Computed values

We ran DD-RSH-CAM on the hydrogen interstitial in M'-LuTaO4 and found that its charge-state transition level (−1/+1) referenced to the VBM is 5.01 eV and its charge-state transition level (−1/+1) under the CBM is 1.94 eV. We ran hybrid DFT (HSE06) on the (100) surface of half-Heusler TiNiSn in F-43m (ending in TiSn over Ni, from the bulk band edges) and found that its E_vac − E_VBM is 4.73 eV.